First-principles data

Q: What does HISS give for interstitial O near the interface of amorphous HfO2 on amorphous Al2O3 (0.1 Å into the amorphous Al2O3 from interface 2, bonded to 1 Al + 2 Hf + 1 O at charge 0, bonded to 1 Al + 2 Hf at charge -2) (remark: one site in one model; a metastable level in HSE06; not converged with the cell's size; the same calculation in HSE06 missed its lab check)?
A: The 0/-1 trap level above the valence band edge of amorphous HfO2 is 2.55 eV and the -1/-2 trap level above the valence band edge of amorphous HfO2 is 1.79 eV.

Task: estimate the TASK result for N-decorated O vacancy near the interface of amorphous HfO2 on amorphous SiO2 (1.2 Å into the a-HfO2 from interface 1) (remark: one site in one model; a metastable level in HSE06; a nearby site is lower; a lower state of another sort isn't counted; includes a wider rearrangement of the stack; an unsure charge correction; the same calculation in HSE06 missed its lab check).
Answer: +4/+3 trap level above the valence band edge of amorphous HfO2 0.60 eV